Compound & Space group & Case & Theory & Remark & Result & measured \\
\hline
HfZr3C & Pm-3m & - & BEEF-vdW & - & lowest zone-center optical phonon frequency (negative if imaginary) 131.3 1/cm & - \\
Ba$_{2}$SrNBi & P4/mmm & - & AM05 & - & V/N 31.5 Å3/atom & - \\
Ge$_{5}$Si & P3m1 & - & PBEsol on HSE06 bands+SOC & doubtful & direction-averaged hole drift mobility at room temperature 1895 cm2/V·s; in-plane (ab) hole mobility at room temperature 2028 cm2/V·s; 300 K hole mobility along the crystallographic c axis 1628 cm2/V·s; hole mobility parallel to the applied stress at room temperature 1628 cm2/V·s; average μ$_{h}$ normal to the stress axis at room temperature 2028 cm2/V·s & - \\
ordered Rb0.5K1.5ZnAsH & Pm, monoclinic & uniaxial [001] strain of -3.6% & r2SCAN & without LO-TO splitting & ω$_{max}$(Γ) 1292 1/cm & - \\
fluorite-type PtIn$_{2}$ & - & +3% shear strain between [110] and [001] & HSE06 & - & theoretical bandgap 0.00 eV & - \\
cesium yttrium zinc selenide (CsYZnSe$_{3}$) & Cmcm & - & HSE06 & - & theoretical bandgap 3.13 eV & band gap = 2.29 eV (orthorhombic, single crystal, (001) face) \\
CdHg5S2Te4 & P3m1 & - & r2SCAN & - & V/N 32.2 Å3/atom & - \\
magnesium tin oxide (Mg$_{2}$SnO$_{4}$) & P-3m1 & - & rigid-ion Morse (force field) & - & V/N 12.4 Å3/atom & - \\
Mg$_{2}$Cd$_{3}$SeTe$_{4}$ & R3m & +0.8% biaxial strain in the (10-10) plane & r2SCAN+rVV10 & - & V/N 33.0 Å3/atom & - \\
NiCN$_{2}$ & R-3m & -4.5% biaxial strain in the (0001) plane, other dimensions held & GW (G₀W₀@r2SCAN) & - & theoretical bandgap 2.48 eV & - \\
Ba$_{2}$AsTaO$_{6}$ & Fm-3m & - & HSE06 & - & heat of formation -2.49 eV atom⁻¹ & - \\
zinc lead bromide (ZnPbBr$_{4}$) & P2/m & - & SevenNet-l3i5+D3(BJ) (machine-learned potential) & - & max. Γ phonon freq. (computed cell) 152.9 1/cm & - \\
lanthanum platinum copper silicide (LaPt$_{2}$CuSi$_{2}$) & P-3m1 & on the lattice of LaPt2PdSi2 & HSE06 & - & density of states N(E) averaged over approximately E$_{F}$ ± 0.2 eV 0.396 states/eV per atom & - \\
HfTiN$_{2}$O & I4mm & - & vdW-DF-cx & - & theoretical minimum direct energy gap 1.369 eV & - \\
YInGe$_{2}$O$_{7}$ & C2 & -2% biaxial strain in the (001) plane & vdW-DF-C09 & - & theoretical bandgap 3.02 eV & - \\
intermetallic BaMgAu$_{2}$Sn & I-4m2 & - & PBEsol & - & heat of formation -0.64 eV atom⁻¹ & - \\